DFT results

Ba₂ZnSeO₆ (Fm-3m), (001) plane strained biaxially by -1.2% by r2SCAN meta-GGA (remark: without LO-TO splitting) → highest-frequency Γ mode without LO–TO splitting 646 cm⁻¹
SnB₂TiO₆ (R-3), (11-20) plane strained biaxially by +0.8% by DFT (PBEsol) (remark: without LO-TO splitting) → highest-frequency Γ mode without LO–TO splitting 1205 cm⁻¹
Al₄PAsSb₂ (R3m), +1.2% shear deformation between [1-100] and [11-20] by r2SCAN meta-GGA (remark: without LO-TO splitting) → highest-frequency Γ mode without LO–TO splitting 424 cm⁻¹
MgSc₂CAs (P4/mmm) by r2SCAN meta-GGA (remark: without LO-TO splitting) → highest-frequency Γ mode without LO–TO splitting 687 cm⁻¹
MgGa₂Se₄ (P-42m) by r2SCAN meta-GGA (remark: without LO-TO splitting) → highest-frequency Γ mode without LO–TO splitting 298 cm⁻¹
CsK₂TlCl₄ (P2/m) by MACE-MPA-0 (machine-learned potential) (remark: without LO-TO splitting) → highest-frequency Γ mode without LO–TO splitting 146 cm⁻¹
CsRbHOBr (P1), lattice fixed to that of CsRbHOCl by r2SCAN meta-GGA (remark: without LO-TO splitting) → highest-frequency Γ mode without LO–TO splitting 3775 cm⁻¹
ordered Al₀.₅In₀.₅Sc (Pmmm) by DFT (PBEsol) (remark: without LO-TO splitting) → highest-frequency Γ mode without LO–TO splitting 267 cm⁻¹